DFT results

formula  symmetry  functional  result
Ba$_{2}$SeF$_{2}$  P$\bar{3}$m1  r²SCAN+rVV10  mass per unit volume 5.02 g cm⁻³; energy above the convex hull of competing phases 34 meV/atom; atomisation energy per atom 5.24 eV atom⁻¹
Ru2PrSi2  I4/mmm  GGA-PBE  mass per unit volume 7.51 g cm⁻³; energy above the convex hull of competing phases -149 meV/atom; N(E$_{F}$) 0.46 per eV per atom
Na$_{2}$CuP  Cmcm  r²SCAN+rVV10  mass per unit volume 3.05 g cm⁻³; energy above the convex hull of competing phases -39 meV/atom; atomisation energy per atom 2.94 eV atom⁻¹
EuB$_{2}$O$_{3}$F$_{2}$  P321  r²SCAN  mass per unit volume 5.56 g cm⁻³; energy above the convex hull of competing phases 66 meV/atom; atomisation energy per atom 6.21 eV atom⁻¹